Calculated properties

Task: estimate the AM05 result for TiVO4 (space group No. 109) (+1% uniaxial strain along [100]).
Answer: magnetic moment 0.17 μB per atom

Q: What does DFT-r2SCAN give for Ge3Hg3Se5Te (space group No. 12)?
A: The average distance from the Ge site to its 6 nearest neighbors is 2.875 Å.

Q: What does MS2 give for BaSrIn4O8 (space group No. 162) (remark: doubtful: it includes the strain energy of another functional's geometry)?
A: The enthalpy of formation is -1.83 eV/atom.

Q: What does rVV10 give for C6H2Cl2O4 (space group No. 14) (+2% biaxial strain in the (001) plane, other dimensions held)?
A: The effective mass of electrons is 3.60 mₑ.

As measured, ZrTe3 (P21/m) has a density of 6970 kg/m³.
Q: What does DFT-r2SCAN give for ZrTe3 (space group P4/nmm)?
A: The mass density is 6.642 g cm⁻³, the mean nearest-neighbour distance is 2.967 Å, the lattice constant a is 4.111 Å, the lattice constant c is 14.02 Å and the average distance from the Zr site to its 6 nearest neighbors is 2.983 Å.

Q: What does DFT-PBEsol give for Ni3AgSb2Bi (space group No. 8) (+1.5% uniaxial strain along [001])?
A: The DOS within ~0.2 eV of EF is 0.465 states/eV per atom, the strain energy is 1.354 meV/atom and the uniaxial stress σ (positive in tension) is 1.528 GPa.

Q: What does DFT-PBEsol give for GaAl4N5 (space group No. 44) (on the lattice of InAl4N5)?
A: The G_VRH is 112.5 GPa, the Hill-averaged Young's modulus is 271.4 GPa, the Poisson's ratio (Voigt–Reuss–Hill average) is 0.206, the aggregate compressional wave velocity VP is 9.152 km/s and the transverse sound velocity vt of the polycrystalline aggregate is 5.568 km/s.

Q: What does DFT-HSE06 give for TaNbN (space group P4/nmm)?
A: The DOS within ~0.2 eV of EF is 0.410 states/eV per atom.

Q: What does rev-vdW-DF2+U give for Cs2CrClBr5 (space group No. 107) (-2.4% biaxial strain in the (001) plane)?
A: The DOS within ~0.2 eV of EF is 0.977 states/eV per atom, the spin polarisation of the electronic states near the Fermi level is 18.71 % and the largest single-site spin moment (m_max) is 3.120 μ_B.

Task: estimate the PET-OMat-S+D3(BJ) (machine-learned potential) result for In7GaN5As3 (space group P3m1).
Answer: enthalpy of formation 0.04 eV/atom

Task: estimate the DFT-PBEsol result for In3Se3S (space group No. 166).
Answer: B0 54 GPa

Task: estimate the DFT-PBEsol result for WV2O6 (space group No. 5) (remark: not the ground state).
Answer: average distance from the V site to its 4 nearest neighbors 1.827 Å

Task: estimate the rev-vdW-DF2 result for VSn4S4Se6 (space group No. 156).
Answer: lattice constant a 3.741 Å, lattice constant c 29.46 Å, mass density 5.246 g cm⁻³ and mean nearest-neighbour distance 2.636 Å

Task: estimate the PBE0 result for Ga3Al2P4As (space group No. 160) (+1.5% biaxial strain in the (0001) plane).
Answer: theoretical direct gap Eg,dir 2.889 eV

Q: What does DFT-PBEsol give for In4PAsBiSb (space group No. 6)?
A: The volume is 31.3 A^3/atom.

Task: estimate the OFR2 result for Ni2CuSn2 (space group P3m1).
Answer: theoretical band gap Eg 0.00 eV